Q: What does DFT-PBEsol give for CoPt$_5$Zn$_4$ intermetallic (P4/mmm) (under biaxial strain of +1% in the (001) plane)?
A: The volume is 13.9 Å³/atom.